Simulation summary

With rev-vdW-DF2, we obtain for HCOOH* → HCO* + OH* on the Mo(321) surface with 1.2 PhEt nm⁻² preadsorbed (1.67 nm² cell, PhEt: ethylbenzene) (remark: this method missed its lab check on clean surfaces' barriers; the clean surface's cell may differ in width) a transition-state destabilisation relative to the clean surface, both energies referenced to the gas (positive = less stable) of -0.05 eV. With RPBE//rev-vdW-DF2, we obtain for the reaction O2* → 2 O* on Ir(111) precovered with 1.9 hfac per nm² (1.61 nm² cell, hfac: hexafluoroacetylacetonate) (remark: the clean surface's cell may differ in width) a transition-state destabilisation relative to the clean surface, both energies referenced to the gas (positive = less stable) of 0.33 eV.